Computed values

| Compound | Space group | Functional | Bulk modulus [GPa] |
|---|---|---|---|
| MnAlSiO5 | Pnnm | r²SCAN+U | 135 |
| BaIn₂Bi | Cmcm | r²SCAN+rVV10 | 32 |
| GaZr₄Se₈ | F-43m | r²SCAN+rVV10 | 59 |
| CrNbO₅ | P4/n | r²SCAN+U+rVV10 | 49 |
| Fe₂P₂O₇ | P2₁/c | r²SCAN+U | 104 |
| CsCuSe₂ | Pmmm | r2SCAN meta-GGA | 29 |
| Zn4InGaO7 | P63/mmc | r2SCAN meta-GGA | 164 |
| V4Ga3 | I4/mmm | r2SCAN meta-GGA | 113 |
| Sr₄Bi₂O | I4mm | r²SCAN+rVV10 | 39 |
| Ba2HfTiO6 | P4/mmm | r2SCAN meta-GGA | 175 |
| Ga₂SiS | I-42d | r²SCAN+rVV10 | 71 |
| AgIn₃As₂Te₂ | P-4m2 | r2SCAN meta-GGA | 49 |